At the HSE06 on r2SCAN geometries level, an In atom (bonded to 5 O; to 6 O without the defect; 2.43 Å from the defect) at an O vacancy (charge +2; the missing O was bonded to 3 In and 1 Ga; nearest metals Ga at 2.1 Å, In at 2.4 Å, In at 2.4 Å, In at 2.6 Å and In at 3.1 Å) in low-density amorphous InGaZnO4 (5.53 g/cm³) (remark: such values missed their lab check, which had only other elements; a learned potential made the glass) shows a quadrupole coupling constant C_Q of ¹¹⁵In of 234 MHz.